Computed values

Calculations on H2 adsorbed on amorphous Al2O3 with 7.2 OH per square nanometre, following O-H* + WCl5 → O-WCl4* + HCl (1.11 nm² of surface per supercell) with rev-vdW-DF2//r2SCAN+rVV10 (remark: not checked against measurements; one patch of a glass that a learned potential made; the precursor's own reaction is doubtful; the slab has a lower form) yield an adsorption energy for molecular (undissociated) adsorption, negative if favorable of 0.05 eV.

With optB88-vdW//rev-vdW-DF2, we obtain for CH2NH2* → CH2NH* + H* on the Al-terminated Al3Ti(110) surface (remark: not checked against measurements) a Δ_rE for separately adsorbed species of 0.10 eV.

With HSE06 on r2SCAN geometries, we obtain for an O atom (bonded to 3 In and 1 Zn; 3.14 Å from the defect) at an O vacancy holding one H (charge +1; as H on metal; the missing O was bonded to 2 In and 1 Zn; nearest metals In at 2.0 Å, In at 2.2 Å, Zn at 2.6 Å, Ga at 3.4 Å and Ga at 3.6 Å) in amorphous InGaZnO4 (remark: such values missed their lab check; a learned potential made the glass; includes a lasting rearrangement of the glass) a ¹⁷O quadrupole coupling constant (C_Q) of -0.95 MHz.

With transition-state theory on optB88-vdW//r2SCAN+rVV10, we obtain for dicarbonyl(cyclopentadienyl)(ethyl)ruthenium adsorbed on a full inhibitor layer of acetylacetone (enol) (bound by Hacac → C5H7O2* + ½ H2; 2.5 per nm²) on clean ruthenium (0001) surface (supercell area 1.57 nm², p_gas = 10 Pa) (remark: not checked against measurements; with estimated vibrations) a log10 of the equilibrium fractional coverage by the intact molecule at 250 °C, ignoring reactions of -5.8.

Calculations on a free-standing (100) film of 6 cation layers cut from polar orthorhombic (Pca21) ZrO2 (polar axis c, 1×2 cell, bare, doped with 2 Y for Zr and 1 O vacancy per 51 Å² cell, dopants in the middle layers) with one-shot HSE06 on r2SCAN+rVV10 orbitals and geometries (remark: not checked against measurements; the doped film is only metastable) yield a dopant formation energy with bixbyite Y2O3 as source and monoclinic ZrO2 as sink of 0.611 eV per Y.

With r2SCAN, we obtain for near-interface Si dangling bond (back bonds: 2 Si, 1 O) in Al2O3 on Si(001) (0.6 Å into the Si from interface 2, the lower (001) face of Si against Al2O3, total charge +1, reaction: Si-H + H in a bond of the channel → bare Si + H2) (remark: one path at one site in one model; the same calculation in HSE06 missed its lab check) an E_a (forward) of 0.99 eV, a backward barrier of 0.86 eV and an E_FS − E_IS of 0.13 eV.

With CCSD(T)//ωB97X-D3(BJ), we obtain for gaseous SnH3(SiH3) (name: trihydrido(silyl)tin) (remark: not checked against measurements) a vertical ionisation energy (VIE) of 10.16 eV and a first adiabatic ionization energy of 9.14 eV.

Calculations on an O atom (neighbours Ga at 1.83 Å (which has 4 O), Ga at 1.87 Å (4 O), Zn at 1.95 Å (3 O); 3.08 Å from the defect) at interstitial H (charge -1; as H on metal; nearest metals Zn at 1.7 Å, Zn at 1.7 Å, Ga at 2.8 Å, Ga at 3.0 Å and Ga at 3.4 Å) in a-In–Ga–Zn–O with cation ratio In:Ga:Zn = 1:3:2 with LAK ΔSCF on r2SCAN geometries (remark: not checked against measurements; a learned potential made the glass; usually not the lowest form at this charge; without the cell's charged background, about 0.2 eV higher per unit of positive charge) yield a core-electron binding energy shift ΔCEBE of O 1s from the O mean in the defect-free film of 0.27 eV.

With scalar-relativistic r2SCAN, we obtain for a single gas-phase pair of neutral K and Mo atoms (unrestricted formalism, lowest electronic state obtained) a net number of unpaired spins at a separation of 0.6 Å of 1, a net number of unpaired spins at a separation of 0.7 Å of 1, a net number of unpaired spins at a separation of 0.8 Å of 1, a net number of unpaired spins at a separation of 0.9 Å of 1, a net number of unpaired spins at a separation of 1 Å of 3 and a net number of unpaired spins at a separation of 1.1 Å of 3.

With r2SCAN+rVV10, we obtain for the etch step H(g) → H (on its neighbour O), with none of the surface's bonds parted (the first reaction of H• near the Si-O back bond of (*O)2(*S)SiF; S in place of one of the site's O neighbours) on α-cristobalite SiO2(101) with 4.9 single silanols per nm² (1.63 nm² cell) (remark: not checked against measurements) an adsorption energy of the reactant in the initial state, negative when bound of -0.08 eV and a reaction energy relative to the separated reactants of 0.72 eV.

Calculations on wz-GaN with a cation-site Sc concentration of 37.5% (σ = 0, single SQS configuration, Ga30Sc18N48) with HSE06 (remark: not checked against measurements) yield an electromechanical coupling factor kt² of 10.5 %.

With RPBE//r2SCAN+rVV10, we obtain for the etch step *AlCl + *Cl → AlCl2(g) (the Al is an adatom, and takes Cl from the terrace) on (110) RuAl with 4.0 Cl nm⁻² on its terrace (periodic surface cell, 1.00 nm² in area) (remark: not checked against measurements; its electronic state is in doubt; r2SCAN+rVV10's magnetism here may be an artefact; the open-shell product is less sure) an overall energy barrier, desorption included (largest energy rise from any state to any later state) of 2.71 eV.

Calculations on an O vacancy neighboring N on the O site (VO–NO) in baddeleyite-type hafnium(IV) oxide (global-minimum configuration found for each charge state) with HSE06 (remark: not checked against measurements) yield a ΔE_form at ε_vol = -1.5% (hydrostatic), q = -1, E_F at VBM of 23 meV, a ΔE_form at ε_vol = +1.5% (hydrostatic), q = -1, E_F at VBM of -12 meV, a formation enthalpy change of the defect in charge state -1 with -2% equibiaxial strain in the (001) plane, Fermi energy at the valence-band edge of 95 meV, a formation enthalpy change of the defect in charge state -1 with +2% equibiaxial strain in the (001) plane, Fermi energy at the valence-band edge of -86 meV, a formation energy change ΔE_form at the VBM for defect charge -1 (uniaxial stress ∥ [100], -1% strain) of 53 meV and a formation energy change ΔE_form at the VBM for defect charge -1 (uniaxial stress ∥ [100], +1% strain) of -53 meV.

Calculations on a Ga atom (bonded to 4 O; to 5 O without the defect; 2.19 Å from the defect) at an O vacancy holding two H (charge +2; as one H on metal and a hydroxyl; the missing O was bonded to 1 In, 2 Ga and 1 Zn; nearest metals Ga at 1.7 Å, Ga at 2.2 Å, In at 2.4 Å, Zn at 2.5 Å and Zn at 3.6 Å) in a-In–Ga–Zn–O with cation ratio In:Ga:Zn = 1:2:1 with HSE06 on r2SCAN geometries (remark: such values missed their lab check; a learned potential made the glass; the sign means little, as η is near 1) yield a nuclear quadrupole coupling constant C_Q of ⁷¹Ga of -19.3 MHz.

With PBE0-D3(BJ)//ωB97X-D3(BJ), we obtain for the gas-phase dissociation SnCl3(NHtBu) → SnCl3 + NHtBu (remark: not checked against measurements) a BDE(0 K) of 2.73 eV.

Calculations on the reaction Ru(tmm)(CO)3 → Ru(tmm)(CO)2* + CO (Ru(tmm)(CO)3 = tricarbonyl(trimethylenemethane)ruthenium) at a full inhibitor layer of acetic acid (bound by AcOH + OH* → C2H3O2* + H2O; 4.1 per nm²), less one molecule per cell, on Mo native oxide, modeled as a-MoO3 with 4.1 OH/nm² (1.46 nm² of surface per supercell) with HSE06-D3(BJ)//r2SCAN+rVV10 (remark: not checked against measurements; a structure isn't fully relaxed; from a constrained structure, not a true saddle; one patch of a glass that a learned potential made; the reference layer relaxed to a lower form) yield an apparent activation energy relative to the separated reactants of 1.23 eV, a barrier height measured from the adsorbed state of 1.81 eV and a transition-state energy difference between the inhibited and uninhibited surfaces (inhibited − uninhibited, each at its best site) of -0.09 eV.